{"compound": "reactant complex (RC) of the protolysis W(NH2)3Cl2(g) + NH3(g) → W(NH2)4Cl(g) + HCl(g)", "system": "S = 1/2", "method": "ωB97X-D3(BJ)", "ΔS(298 K, 1 bar) relative to separated reactants [J/(mol K)]": -151.6, "net charge of the first reactant fragment from Hirshfeld population analysis [e]": -0.22, "summed atomic spin populations Σρ_spin of the reactant 1 fragment": 1.00}
{"compound": "the gas-phase ligand exchange WH(O)Cl3 + SiH4 → WH2(O)Cl2 + SiH3Cl", "method": "ωB97M-V//ωB97X-D3(BJ) (ωB97X-V for some structures)", "remark": "not checked against measurements; part of the path wasn't followed, so the barrier may be higher", "activation enthalpy at 298 K relative to the separated reactants on the singlet surface [kJ mol⁻¹]": 66.5}
{"compound": "gaseous Y(SH)3", "system": "name: tris(sulfanyl)yttrium", "method": "binary-encounter-Bethe (BEB) theory on G0W0 levels//ωB97X-D3(BJ)", "remark": "not checked against measurements", "total electron-impact ionization cross section Q_ion(10 eV) [Å²]": 0.0243, "total electron-impact ionization cross section Q_ion(12 eV) [Å²]": 1.80, "total electron-impact ionization cross section Q_ion(15 eV) [Å²]": 4.88, "total electron-impact ionization cross section Q_ion(20 eV) [Å²]": 9.31, "total electron-impact ionization cross section Q_ion(30 eV) [Å²]": 14.5, "total electron-impact ionization cross section Q_ion(50 eV) [Å²]": 17.7}
{"compound": "the gas-phase abstraction IrH(CO)4 + O → Ir(CO)4 + OH", "method": "transition-state theory with Eckart tunneling on ωB97M-V//ωB97X-D3(BJ)", "remark": "not checked against measurements; overstated, as the saddle lies below the reactants; strong spin-orbit coupling is left out", "log10 of the ratio of reaction rate to collision rate at 100 °C in the high-pressure limit": -2.0, "log10 of the ratio of reaction rate to collision rate at 200 °C in the high-pressure limit": -2.1, "log10 of the ratio of reaction rate to collision rate at 300 °C in the high-pressure limit": -2.2, "log10 of the ratio of reaction rate to collision rate at 400 °C in the high-pressure limit": -2.2}
{"compound": "AlCp adsorbed on Al-terminated D023-ZrAl3(110)", "method": "rev-vdW-DF2", "ΔZPE_ads [eV]": 0.03, "Bader net charge Q_ads [e]": 0.03, "work-function difference between the surface with and without the adsorbate, one adsorbate per 1.47 nm² [eV]": -0.45, "highest-frequency harmonic mode of the adsorbate [cm⁻¹]": 3150}
{"compound": "reaction Co(iPr-amd)2* → Co(CH3CH(CH3)NC(CH3)NC(CH3)CH3)(iPr-amd)* + H* on Co/Si-terminated CoSi(100) precovered with 3.8 I per nm²", "system": "1.56 nm² cell, iPr-amd: N,N'-diisopropylacetamidinate", "method": "RPBE//rev-vdW-DF2", "remark": "the program warned about an electronic state; the search may have missed a lower arrangement of the layer; may be bound too weakly, as this method favours another spin; it binds differently on the clean surface", "difference in gas-referenced transition-state energy between the covered and clean surfaces (covered − clean) [eV]": 1.60}
{"compound": "rock-salt PbS", "system": "F in an interstitial position (F_i), dopant-favourable growth limit, μ_F − μ_F(elemental) = -3.22 eV", "method": "r2SCAN+rVV10 with HSE06 band edges + a hydrogenic model with r2SCAN's band mass", "remark": "a lower state may be missing; not checked against measurements", "energy of formation for net charge 0 with the electron chemical potential at the VBM [eV]": 0.91}
{"compound": "cubic BAs", "space_group": "F-43m, no. 216", "system": "H in an interstitial position (H_i), charge +1, Cs symmetry, local vibrational mode: the 2nd highest of 3", "method": "r2SCAN meta-GGA", "remark": "less sure, as it changed much with one k-point", "wave number within the harmonic approximation [cm⁻¹]": 903, "harmonic vibrational wavenumber after ¹¹B → ¹⁰B isotope substitution at a site 1.26 Å from the H of the defect [cm⁻¹]": 917}
{"compound": "GaN", "system": "Ca substitutional on Ga complexed with a P substitutional on N (Ca_Ga–P_N), N↑ − N↓ equivalent to 0 μB at q = +3 and 1 μB at q = +2, higher-lying local minimum at q = +2", "method": "HISS", "remark": "it has rearranged away from the named sites; one charge is never the lowest (negative U); the same atoms are lower as another defect", "total mass-weighted distortion ΔQ (+3/+2) [amu^½ Å]": 9.18, "peak atomic displacement for the +3/+2 charge-state pair [Å]": 0.81}
{"compound": "(11-22) twin boundary of WC-structure TaN doped with Cu on an interstitial site", "system": "areal solute density 1/0.84 nm⁻²", "method": "r2SCAN meta-GGA", "remark": "not checked against measurements; may not be fully relaxed; the host has moments that may be an artifact", "effect of solute on work of separation, per solute atom, Rice-Wang (positive = cohesion-enhancing, negative = embrittling), ground-state solute site on either fracture surface [eV]": 0.19, "ΔW_sep (solute at its lowest-energy fracture-surface site) [J/m²]": 0.04, "surface segregation energy from an interstitial site in bulk TaN, solute at its most stable site on either fracture surface (negative if bound) [eV]": -7.44}
{"compound": "reaction Pt(CH3C(O)CHC(CH2)O)(acac)* → Pt(acac)* + CH3C(O)CHC(CH2)O* on Si-terminated PtSi(011) (axes b < a < c)", "system": "acac: acetylacetonate", "method": "harmonic transition-state theory on RPBE//rev-vdW-DF2", "log10 k_fwd (s⁻¹) at 200 °C": 10.1, "log10 k_fwd (s⁻¹) at 300 °C": 10.7, "log10 k_fwd (s⁻¹) at 400 °C": 11.0, "log10 of the reverse rate coefficient in s⁻¹ per surface site at 300 °C, for unit coverages of the reacting species": 6.8}
{"compound": "HfSi2", "space_group": "Cmcm, no. 63", "system": "suspended (010)-oriented film, 1.7 nm in thickness,, 11 atomic planes, Si termination top and bottom, bulk-truncated d12(Si–Hf) = 2.10 Å, 300 K, I ∥ [001]", "method": "RPBE on rescaled r2SCAN geometries", "remark": "not checked against measurements", "G_ball/W [G₀/nm]": 12.2, "ballistic conductance per unit cross-sectional area [×10¹⁵ S/m²]": 0.550, "ballistic conductance per unit area relative to bulk": 1.28, "(σ/τ)/(σ/τ)_bulk at equal constant τ": 1.16}
{"compound": "NiAl", "space_group": "Pm-3m, no. 221", "system": "Si_Al–O_Ni pair with O off-center, CsCl prototype, 108 atoms in the defect-free supercell", "method": "PBEsol on rescaled r2SCAN geometries", "remark": "not checked against measurements; may include binding to the vacancy beside O; only an order of magnitude, with no vibrational entropy", "log10 of the equilibrium association constant K = [XY]/([X][Y]) in dilute solution at 100 °C (pair and free-solute concentrations per host atom)": 1.9, "log10 of the equilibrium association constant K = [XY]/([X][Y]) in dilute solution at 400 °C (pair and free-solute concentrations per host atom)": 1.7}
{"compound": "2H-WSe2", "space_group": "P63/mmc", "system": "interstitial H, net spin 0 μB at charge +1 and 1 μB at charge 0", "method": "HSE06 hybrid DFT", "total mass-weighted distortion ΔQ (+1/0) [amu^½ Å]": 3.84, "peak atomic displacement for the +1/0 charge-state pair [Å]": 0.19}
{"compound": "Ni-site P at the NiSi2(111)–TiN(111) coincidence interface with Si and N terminations, respectively", "system": "solute on the most open Ni site, one per 0.88 nm², 7:12 cell match, 10.9° rotation, TiN strain -2.8% and -2.8%", "method": "r2SCAN meta-GGA", "remark": "not checked against measurements; an idealized interface, with no sites tried inside the TiN", "impurity segregation energy with respect to a substitutional lattice site in bulk NiSi2 (negative if bound) [eV]": -2.57}
{"compound": "bare MgO(100)", "system": "ordered monolayer of the amine C6H7N (R-NH2 → RNH2*, R = phenyl), 3.79 molecules per nm², 2 per cell", "method": "rev-vdW-DF2", "remark": "this kind of calculation missed its lab check", "adlayer thickness from the outermost atom of the uncoated surface to that of the adsorbates, disregarding hydrogen [Å]": 5.4}